Computed values

compound  symmetry  case  functional  remark  result
CaF4Hf2O4Sr  Pm  -  SevenNet-l3i5 (machine-learned potential)  -  incompressibility 121 GPa
MoReS4  Cm  sheet, 2L  PBE+D3(BJ)  -  cleaving energy 0.59 J m⁻²
Li9Bi2Sb  Immm  (001) surface, 21.0 Å film  DFT-PBEsol  -  electron affinity 3.34 eV
HfPtSi2(010) surface  Pmn2_1  11.4 Å thick film  DFT-PBEsol  -  E_vac − EF 3.93 eV
niobium(III) nitride(110) surface  I4_1md  5.1 Å thick film  DFT-PBEsol  -  average nearest-neighbor distance ⟨dNN⟩ 2.111 angstrom; film thickness (nucleus to nucleus) 3.985 angstrom; smallest interatomic separation 2.090 angstrom
Bi2SbTe3  P3m1  neutral vacancy on the Bi sublattice (site 3 of 4), supercell of 36 atoms  PBE+D3  doubtful: the moment doesn't fit the electron count, so bands are partly filled on this k-mesh  total spin magnetic moment of the cell 0.628 Bohr magnetons; largest single-site spin moment (m_max) 0.076 Bohr magnetons
Si7Ge6Sn  Cm  neutral H interstitial, 42-atom cell  DFT-PBEsol  -  largest atomic shift in the host crystal 0.372 angstrom
NiPtSi  P-62m  -  MACE-MPA-0 (machine-learned potential)  -  shear modulus (VRH average) 41.18 GPa; aggregate Young's modulus Y (VRH) 115.5 GPa; elastic tensor component C11 267.2 GPa; elastic tensor component C12 207.2 GPa; elastic tensor component C13 182.6 GPa; elastic tensor component C33 191.3 GPa
calcium metastannate  R-3  -  SevenNet-0 (machine-learned potential)  -  formation energy -2.31 eV/atom
Cl2LiNa  P4/mmm  neutral vacancy on the Cl sublattice (next to 4 Li and 2 Na), supercell of 32 atoms  AM05  -  total spin magnetic moment of the cell 1 Bohr magnetons; largest single-site spin moment (m_max) 0.175 Bohr magnetons
IrRhPd2  C2/m  (010) surface, 4.1 Å film  DFT (LDA)  -  E_vac − EF 4.84 eV
cubic perovskite strontium tin oxide  -  -  MACE-MPA-0+D3(BJ) (machine-learned potential)  -  longitudinal sound velocity vl (polycrystalline) 6.554 km/s; polycrystalline shear wave velocity 3.789 km/s; θD^el 524.5 K
Mo6W(001) surface  C2/m  10.4 Å thick film  DFT-r2SCAN  -  E_vac − EF 3.80 eV
Sc2SnTe4  R-3m  neutral vacancy on the Sn sublattice, supercell of 28 atoms  DFT (LDA)  -  calculated gap between the highest occupied and lowest unoccupied levels 0.000 eV
BaSrZrGeO6  F-43m  neutral Sr-on-Ba antisite, 40-atom cell, from the pure elements  DFT-r2SCAN  -  E_form -0.22 eV
LaNi2Si2  I4/mmm  (100) surface, 8.2 Å film  DFT-r2SCAN  doubtful: it includes the strain energy of another functional's geometry  γ_surf 1.50 J m⁻²
N2TiV(110) surface  P4/mmm  6.2 Å thick film  DFT-PBEsol  -  N(E) within ~0.2 eV of EF 0.641 states/eV per atom; spin polarization around the Fermi energy 21.97 %; largest single-site spin moment (m_max) 0.386 Bohr magnetons
rhombohedral tetraaluminium tricarbide  R-3m  neutral vacancy on the Al sublattice (site 2 of 2), supercell of 28 atoms  DFT-PBEsol  doubtful  total spin magnetic moment of the cell 0.300 Bohr magnetons; largest single-site spin moment (m_max) 0.093 Bohr magnetons
MoW  -  (001) film, thickness ≈ 10 Å, indexed as {211} in the underlying cubic cell, Nb substituted for the outermost W  DFT-PBEsol  -  E_vac − EF 3.71 eV
NbS8Ta3  -  substitutional Cl on the S site (next to 1 Nb and 2 Ta) in a sheet, 1/24 substitution  DFT-PBEsol  -  lattice constant a 6.596 angstrom; out-of-plane distance between the outermost atoms 3.182 angstrom; avg. dopant–NN distance (3 neighbors) 2.560 angstrom; change in the in-plane area per atom -0.111 %
cobalt difluoride  P4_2/mnm  -  DFT-r2SCAN  -  calculated gap between the highest occupied and lowest unoccupied levels 1.496 eV
SSeTa  P3m1  substitutional As on the Se site (site 4 of 4), 1/12 substitution  PBE+D3(BJ)  doubtful  N(E) within ~0.4 eV of EF 0.658 states/eV per atom
S2Se2SnZr  P2/m  sheet, 2L  PBE+D3(BJ)  -  average nearest-neighbor distance ⟨dNN⟩ 2.582 angstrom; out-of-plane distance between the outermost atoms 9.001 angstrom; average interlayer spacing 5.840 angstrom
schreibersite (triiron phosphide)  -  neutral vacancy on the Fe sublattice (next to 10 Fe and 4 P), 32-atom simulation cell, Fe-rich chemical potentials  PET-OMat-S (machine-learned potential)  -  E_form 0.99 eV